First-principles data

We ran evGW0 on Y2O2Se (space group P-3m1) and found that its calculated Eg is 4.06 eV.
We ran r2SCAN meta-GGA on Ce2Ni7RhP (space group Amm2) (remark: the magnetic order is undecided) and found that its total magnetic moment per atom is 0.00 μ_B/atom.
We ran r2SCAN+rVV10 on the tetragonal rutile SnO2 (110) surface and found that its surface energy is 1.57 J/m2.
We ran DD-r2SCANH with spin-orbit coupling on CuAlSiTe4 (space group I-4) and found that its offset of the lowest direct gap above the band gap computed with DD-r²SCANH is 0.21 eV.